Crystal, System, Method, Remark, Result
"In-Ga-Zn oxide (amorphous, 3:1:2 metal atomic ratio)", "In atom (bonded to 5 O and 1 H; to 6 O without the defect; 2.35 Å from the defect) at an O vacancy holding one H (charge -1; as H on metal; the missing O was bonded to 2 In and 1 Ga; nearest metals Ga at 1.8 Å, In at 2.2 Å, In at 2.4 Å, Ga at 3.4 Å and Zn at 3.5 Å)", HSE06 on r²SCAN geometries, "such values missed their lab check, which had only other elements; a learned potential made the glass; it may ionize in a larger cell; metals trap two of the electrons, and in HSE06 such forms are almost never as stable as charge +1", C_Q (e²qQ/h) of ¹¹⁵In -236 MHz
amorphous ternary oxide containing indium and gallium in a mole ratio of 3 to 1, "Ga atom (bonded to 4 O at 1.83 to 1.87 Å), quenched, defect-free, sample ID 1", r²SCAN with semicore states, such values missed their lab check; a learned potential made the glass, C_Q(⁷¹Ga) 25.1 MHz
clean p(2×2)-reconstructed Si(100) surface with asymmetric dimers compared with amorphous SiO2 bearing 4.1 OH groups per nm², "initial uptake of Si2H6 with no inhibitor, P_prec = 10 Pa", transition-state theory on rev-vdW-DF2//r²SCAN+rVV10 (no better than guessing on published processes), "this method missed its lab check on sticking probabilities; first steps on ideal surfaces, not a film's selectivity; one patch of a glass that a learned potential made; the slab has a lower form; this approach missed its lab check on selectivity", number of orders of magnitude by which the uptake rate on bare Si exceeds that on SiO2 at 400 °C 9.7
monoanion [SiF2(OH)3]⁻ in water solution, "trig. bipyramidal, 2S + 1 = 1", ωB97M-V/SMD//B3LYP-D4 with 12 explicit outer waters, -, total IAO charge on the outer water molecules -0.15 e
"H3PO4-mediated Si–N bond scission by water at the Si(OH)2-NH unit of the Si(OH)2NH(SiH2NH)2 ring (silicon nitride cluster model, aqueous phase)", "3 extra explicit H2O, [etchant] = 1 M, second alternative to the lowest path found, associative", ωB97M-V/SMD//B3LYP-D4, this method missed its lab check; ωB97M-V's Si-N barriers are far below those from measured etch rates, Gibbs free energy of activation ΔG‡ at 25 °C for the greatest climb from the reactants or any previously reached minimum 45.5 kJ/mol
gas-phase oxygen transfer Ir(acac)(CO)2 + N2O → IrO(acac)(CO)2 + N2, acac: acetylacetonate, ωB97X-D3(BJ), -, "Ir partial charge in the first reactant (Hirshfeld scheme) 0.09 e; bond distance d(N–O) (reactant 2, reacting bond) 1.18 Å; second-reactant Mayer bond order for the N–O bond that undergoes reaction 1.74; N Hirshfeld charge (reaction site, second reactant) 0.22 e"
gas-phase reaction [In(tBu)3]2 → 2 In(tBu)3, -, PBE0-D3(BJ), the dimer is a loose pair, "dissociation enthalpy (T = 298 K) 40.1 kJ/mol; entropy of reaction, ΔS_rxn (T = 298 K, P = 1 bar) 192 J/(mol K)"
SiGe (F-43m) with B on 6.25% of the Si sites (1.5×10²¹ cm⁻³), "ordered alloy, periodic array of neutral dopants, at the undoped r2SCAN lattice, no spin-orbit coupling", LAK on r²SCAN geometries, not checked against measurements, "dopant scattering strength for holes 0.36 eV from the band edge at scattering vector 0.80 Å⁻¹, as rms matrix element times cell volume 5 eV Å³"